ωB97M-V//ωB97X-D3(BJ) predicts that the gas-phase DI process e⁻ + SnCl(OH)3 → 2e⁻ + SnCl(OH)2⁺ + OH (remark: not checked against measurements) has a minimum energy thermochemically required for the reaction at 0 K of 11.97 eV.
PBE0-D3(BJ)//ωB97X-D3(BJ) predicts that the gas-phase dissociative ionization e⁻ + V(O)Me2 → VMe2⁺ (rearranged) + O + 2 e⁻ (remark: not checked against measurements) has a minimum energy thermochemically required for the reaction at 0 K of 12.65 eV.
ωB97M-V//ωB97X-D3(BJ) gives the electron-induced dipolar dissociation of gaseous PtI4 into I⁻ and rearranged PtI3⁺ (remark: not checked against measurements; a ground state's spin is unsure) a minimum energy thermochemically required for the reaction at 0 K of 6.70 eV.
PBE0-D3(BJ)//ωB97X-D3(BJ) gives the gas-phase ion-pair formation e⁻ + CoCl2(PMe3) → CoCl(PMe3)⁺ + Cl⁻ + e⁻ (remark: not checked against measurements) a minimum energy thermochemically required for the reaction at 0 K of 7.01 eV.
ωB97M-V//ωB97X-D3(BJ) gives the gas-phase dissociative ionization e⁻ + SnH3Et → SnH2Et + H⁺ + 2 e⁻ (remark: not checked against measurements) a minimum energy thermochemically required for the reaction at 0 K of 16.67 eV.
CCSD(T)//ωB97X-D3(BJ) predicts that the gas-phase dissociative electron attachment e⁻ + C2H5F → CH2FCH2⁻ (as loosely held pieces) + H (parent molecule: fluoroethane) (remark: not checked against measurements) has a minimum energy thermochemically required for the reaction at 0 K of 2.47 eV.
PBE0-D3(BJ)//ωB97X-D3(BJ) gives the gas-phase dissociative electron attachment e⁻ + Rh(acac)(cod) → Rh(cod)⁻ + acac (acac: acetylacetonato, cod: 1,5-cyclooctadiene) (remark: not checked against measurements; a ground state's spin is unsure) a minimum energy thermochemically required for the reaction at 0 K of 4.24 eV.
CCSD(T)//ωB97X-D3(BJ) gives the gas-phase dissociative electron attachment e⁻ + IrMeF2 → IrF2 + CH3⁻ (remark: not checked against measurements) a minimum energy thermochemically required for the reaction at 0 K of 2.49 eV.
PBE0-D3(BJ)//ωB97X-D3(BJ) predicts that the gas-phase reaction e + Y(OH)2 → OH⁺ + Y(OH) + 2e (remark: not checked against measurements) has a minimum energy thermochemically required for the reaction at 0 K of 17.96 eV.
PBE0-D3(BJ)//ωB97X-D3(BJ) predicts that the reaction SiH4(g) + e⁻ → SiH3(g) + H⁻(g) (remark: not checked against measurements) has a minimum energy thermochemically required for the reaction at 0 K of 3.12 eV.
CCSD(T)//ωB97X-D3(BJ) gives the gas-phase dissociative electron attachment e⁻ + IrMeF2 → IrF2⁻ + CH3 (remark: not checked against measurements) a minimum energy thermochemically required for the reaction at 0 K of -0.24 eV.
PBE0-D3(BJ)//ωB97X-D3(BJ) predicts that the gas-phase dissociative electron attachment e⁻ + Si(vinyl)Cl → Si(vinyl) + Cl⁻ (remark: not checked against measurements) has a minimum energy thermochemically required for the reaction at 0 K of 0.94 eV.
ωB97M-V//ωB97X-D3(BJ) predicts that the reaction SiF2BrI(g) + e⁻ → SiF2I(g) + Br⁻(g) (remark: not checked against measurements) has a minimum energy thermochemically required for the reaction at 0 K of 0.77 eV.
r2SCAN-D4//ωB97X-D3(BJ) gives the gas-phase dissociative electron attachment e⁻ + GaMe2(Me-amd) → GaMe2⁻ + Me-amd (Me-amd: N,N'-dimethylacetamidinato) (remark: not checked against measurements) a minimum energy thermochemically required for the reaction at 0 K of 3.07 eV.
r2SCAN-D4//ωB97X-D3(BJ) gives dissociative electron ionisation of an isolated RuO2Br molecule giving neutral RuO2, Br⁺ and 2 outgoing electrons (remark: not checked against measurements) a minimum energy thermochemically required for the reaction at 0 K of 15.22 eV.
CCSD(T)//ωB97X-D3(BJ) predicts that the gas-phase dissociative electron attachment e⁻ + SiCl2(OSiH3) → SiCl2 + SiH3O⁻ (remark: not checked against measurements) has a minimum energy thermochemically required for the reaction at 0 K of 0.58 eV.
CCSD(T)//ωB97X-D3(BJ) gives the gas-phase dissociative ionization e⁻ + SiHBrI → SiHBr⁺ + I + 2 e⁻ (remark: not checked against measurements) a minimum energy thermochemically required for the reaction at 0 K of 10.84 eV.
B2GP-PLYP-D3(BJ)//ωB97X-D3(BJ) gives the gas-phase dissociative ionization e⁻ + Hacac → CH3C(O)CHC(CH2)OH⁺ (rearranged) + H + 2 e⁻ (parent molecule: acetylacetone (enol)) (remark: this method's mean absolute error is over its lab check's limit) a minimum energy thermochemically required for the reaction at 0 K of 12.36 eV.
r2SCAN-D4//ωB97X-D3(BJ) gives the reaction GaHBr2(g) + e⁻ → GaHBr(g) + Br⁻(g) (remark: not checked against measurements) a minimum energy thermochemically required for the reaction at 0 K of 0.38 eV.
B2GP-PLYP-D3(BJ)//ωB97X-D3(BJ) predicts that WCl3⁻ formation through loss of neutral NH2 in DEA to gaseous WCl3(NH2) (remark: not checked against measurements) has a minimum energy thermochemically required for the reaction at 0 K of 1.93 eV.
ωB97M-V//ωB97X-D3(BJ) predicts that the reaction IrCl3Br(g) + e⁻ → IrCl3(g) + Br⁻(g) (remark: not checked against measurements; a ground state's spin is unsure) has a minimum energy thermochemically required for the reaction at 0 K of -1.71 eV.
PBE0-D3(BJ)//ωB97X-D3(BJ) predicts that the gas-phase dissociative electron attachment e⁻ + TiCl2(NMe2)2 → TiCl(NMe2)2 + Cl⁻ (remark: not checked against measurements) has a minimum energy thermochemically required for the reaction at 0 K of 0.95 eV.
CCSD(T)//ωB97X-D3(BJ) gives the gas-phase dissociative electron attachment e⁻ + AlH2F → AlHF⁻ + H (remark: not checked against measurements) a minimum energy thermochemically required for the reaction at 0 K of 2.26 eV.
ωB97M-V//ωB97X-D3(BJ) gives ion-pair production in the gas phase (e + MoSCl2 → MoCl2⁺ + S⁻ + e) (remark: not checked against measurements) a minimum energy thermochemically required for the reaction at 0 K of 10.97 eV.